According to r²SCAN+rVV10, ScSb$_{3}$Te$_{6}$ (space group P2$_{1}$/m) has a density of 6.02 g/cm³, an energy above competing phases of 0 meV/atom and a cohesive energy of 3.22 eV/atom. At the DFT-r2SCAN level, the (230) LiAg$_{2}$VO$_{4}$ surface (space group Pmn2$_{1}$) shows a surface energy of 0.5 J/m². In the lab, P2O5 (amorphous) shows a shear modulus of 12.1 GPa and a Young's modulus of 31.3 GPa (293 K). At the DFT-r2SCAN level, o-diphosphorus pentoxide shows a shear modulus of 25 GPa and a Young's modulus of 64 GPa. At the DFT-HSE06 level, Sr$_{2}$CdO$_{2}$I$_{2}$ (space group P2$_{1}$/c) shows a calculated band gap of 4.1 eV. According to DFT-r2SCAN, CaTi$_{3}$O$_{6}$ (space group Ia$\bar{3}$) (remark: the magnetic order is undecided) has a largest atomic moment of 0.53 μB, a magnetisation of 0.00 T and a lead of parallel spins over the best other order of -1 meV per magnetic atom. According to r²SCAN+rVV10, Sn$_{5}$Nb$_{2}$O$_{6}$ (space group P$\bar{1}$) (non-spin-polarized) has a calculated band gap of 0.0 eV. According to DFT-r2SCAN, In$_{3}$Ti$_{2}$N$_{5}$ (space group P3) has a formation energy of -0.8 eV per atom. At the r²SCAN+rVV10 level, Ge3S5 (space group C2221) shows a calculated least direct gap of 1.76 eV. In experiments on Th3N4 (hexagonal, R-3m), the density is 10400 kg/m³. At the DFT-r2SCAN level, thorium(IV) nitride (space group I$\bar{4}$3d) shows a density of 11.20 g/cm³, an energy above competing phases of 107 meV/atom and a cohesive energy of 7.02 eV/atom. At the HSE06+D3 level, Nb2MoO7 (space group C2/c) shows a calculated band gap of 0.8 eV. At the DFT-r2SCAN level, ZrNb$_{3}$Cr$_{2}$Mn$_{6}$ (space group Cm) shows a shear modulus of 87 GPa and a Young's modulus of 205 GPa. According to DFT-r2SCAN, BaLaIn4 (space group Pmma) has a volume of 31 Å³ per atom.